Formula & Space group & Theory & Bulk modulus B [GPa] \\
\hline
Cd3HgSTe3 & P3m1 & SOGGA11 & 30 \\